Simulation summary

trigonal AlYO3 [P3m1, trigonal] by SevenNet-0 (machine-learned potential) => shear modulus (Hill average) 34.41 GPa, Young's modulus (Hill average) 86.58 GPa, elastic constant C11 218.6 GPa, elastic constant C12 95.65 GPa, elastic constant C13 27.64 GPa, elastic constant C33 33.61 GPa
monoclinic In3Al2BP6 [Cm, monoclinic] by SevenNet-0 (machine-learned potential) => formation energy -0.23 eV per atom
orthorhombic TaIrNi [Pnma, orthorhombic] by DFT-PBEsol => bulk modulus 270 GPa
trigonal ScGe2SbTe5 [P3m1, trigonal], +1% [11-20] uniaxial strain by rev-vdW-DF2 (remark: doubtful: the k-points may have missed a band edge, or a crossing of bands) => electron effective mass 0.61 electron masses
Nb2O5 [Pmmn], +2.4% biaxial strain in the (001) plane by DFT-PBE => lattice constant a 3.932 Å, lattice constant b 13.32 Å, lattice constant c 3.960 Å, density 4.256 g/cm³, mean distance to the nearest neighbour 1.888 Å, shortest distance from O to its first shell of neighbours 1.797 Å; vs lab value: unstrained Nb2O5 (monoclinic): density = 4.6 g/cm³
trigonal CrTiNbN3 [P-3m1, trigonal], P-3m1 configuration, 0% heteroatomic pairs by DFT-PBEsol => density 6.903 g/cm³, mean distance to the nearest neighbour 2.096 Å, lattice constant a 3.008 Å, lattice constant c 14.42 Å
trigonal AuGaSeTe [P-3m1, trigonal] by PBE+D3(BJ) => density 7.970 g/cm³, lattice constant a 3.733 Å, lattice constant c 16.34 Å, mean distance from the Au site to its 4 nearest neighbours 2.741 Å
monoclinic Ti5Mo2C3N4 [Cm, monoclinic], -3% isotropic strain within the (001) plane by DFT-PBEsol => longest distance from Ti to its first shell of neighbours 2.129 Å, strain normal to the (001) plane 2.285 %